Task: estimate the result of a mean-field microkinetic model on rev-vdW-DF2 (worse than guessing on published processes) for W thermal ALD process WOCl$_{4}$/O$_{2}$/H$_{2}$ on W(110) (doses: 10 Pa for 2 s then 100 Pa for 10 s then 100 Pa for 10 s, with 5 s purges) (remark: this model missed its lab check; saturation is unsure, as dense layers rebuild the surface; no growth of W, with solid W17O47 favoured; that may be false, as this functional puts deposition too far uphill).
Answer: net W loading per cycle at T = 100 °C 0.00 atoms/nm², net W loading per cycle at T = 200 °C 0.00 atoms/nm², net W loading per cycle at T = 300 °C 0.00 atoms/nm² and net W loading per cycle at T = 400 °C 0.00 atoms/nm²